First-principles data

r²SCAN predicts that Pd8Sn2Sb (C2/m) has a permittivity at 633 nm (ε1) of -4.0 and a permittivity at 633 nm (ε2) of 14.

r²SCAN predicts that Ca2Ni4GeSi (P-3m1) has a permittivity at 633 nm (ε1) of -2.4 and a permittivity at 633 nm (ε2) of 9.9.

r²SCAN predicts that WMoRuRh (Pmmm) has a permittivity at 633 nm (ε1) of -4.1 and a permittivity at 633 nm (ε2) of 38.

r²SCAN gives Sr2Ir3ZnSn4 (P-4m2) a permittivity at 633 nm (ε1) of -3.0 and a permittivity at 633 nm (ε2) of 12.

r²SCAN predicts that VRuRhZn (F-43m) has a permittivity at 633 nm (ε1) of 15 and a permittivity at 633 nm (ε2) of 47.

r²SCAN gives Cu2Al (P-3m1) a permittivity at 633 nm (ε1) of -0.09 and a permittivity at 633 nm (ε2) of 9.0.

r²SCAN predicts that La8PtAg2 (C2/m) has a permittivity at 633 nm (ε1) of -13 and a permittivity at 633 nm (ε2) of 22.

r²SCAN predicts that Pd5Ag2Sb (I4/mmm) has a permittivity at 633 nm (ε1) of -8.4 and a permittivity at 633 nm (ε2) of 20.

r²SCAN predicts that WCrCo2 (P4/mmm) has a permittivity at 633 nm (ε1) of 2.2 and a permittivity at 633 nm (ε2) of 41.

r²SCAN gives YAu3Ga3 (P21/m) a permittivity at 633 nm (ε1) of -4.0 and a permittivity at 633 nm (ε2) of 24.

r²SCAN predicts that Ba2Au6GeSi (C2/m) has a permittivity at 633 nm (ε1) of -6.0 and a permittivity at 633 nm (ε2) of 14.

r²SCAN predicts that Hf2V3Pt (R-3m) has a permittivity at 633 nm (ε1) of -6.4 and a permittivity at 633 nm (ε2) of 32.